HSE06 on r2SCAN geometries run on a-InGaZnO4, O atom (bonded to 1 In, 1 Ga and 1 Zn; 2.55 Å from the defect) at an O vacancy holding one H (charge -1; as H on metal; the missing O was bonded to 1 In and 2 Zn; nearest metals Zn at 1.9 Å, In at 2.2 Å, Zn at 2.4 Å, Ga at 3.0 Å and Zn at 3.5 Å) (remark: such values missed their lab check; a learned potential made the glass; metals trap two of the electrons, and in HSE06 such forms are almost never as stable as charge +1) finished: C_Q(¹⁷O) = 5.88 MHz
LAK on r2SCAN geometries run on amorphous In-Ga-Zn oxide (In:Ga:Zn = 5:1:6), O atom (bonded to 4 In; 3.71 Å from the defect) at an O vacancy holding one H (charge -1; as H on metal; the missing O was bonded to 1 In, 1 Ga and 1 Zn; nearest metals In at 1.7 Å, In at 2.0 Å, In at 2.3 Å, Zn at 2.3 Å and Zn at 3.7 Å) (remark: such values missed their lab check; a learned potential made the glass; the structure isn't a minimum in HSE06; metals trap two of the electrons, and in HSE06 such forms are almost never as stable as charge +1) finished: C_Q(¹⁷O) = -2.38 MHz
LAK on r2SCAN geometries run on amorphous Ga2O3, O atom (bonded to 3 Ga; 2.46 Å from the defect) at interstitial H (charge -1; as H on metal; nearest metals Ga at 1.6 Å, Ga at 2.5 Å, Ga at 2.6 Å, Ga at 2.8 Å and Ga at 3.7 Å) (remark: such values missed their lab check; a learned potential made the glass; usually not the lowest form at this charge; includes a lasting rearrangement of the glass) finished: C_Q(¹⁷O) = 4.85 MHz
r2SCAN run on amorphous phase of In-Ga-Zn-O with 1:1:2 cation stoichiometry, O atom (bonded to 1 In and 2 Ga at 1.84 to 2.20 Å), defect-free, quenched sample 5 (remark: such values missed their lab check; a learned potential made the glass) finished: C_Q(¹⁷O) = 5.12 MHz, electric field gradient asymmetry parameter = 0.53